DFT results

Within PBE0-D3(BJ)//ωB97X-D3(BJ), gaseous BMe3(AsH3) (name: (arsine)trimethylboron) (remark: not checked against measurements) is found to have an ionization energy without geometry relaxation of 9.76 eV, an adiabatic ionisation potential (AIP) of 8.75 eV, an AEA (anion consists of loosely bound fragments) of 0.40 eV and a vertical photodetachment energy of the anion (loosely associated fragments) of 2.30 eV.
C$_2$H$_6$* dissociation to C$_2$H$_5$* + H* over ε-TaN(10$\bar{1}$1) with N termination was studied in optB88-vdW//rev-vdW-DF2 (remark: the same calculation in rev-vdW-DF2 missed its lab check), where its E$_a$ from the adsorbed reactant equals 0.39 eV and its apparent activation barrier, referenced to the gas-phase reactant equals -0.23 eV.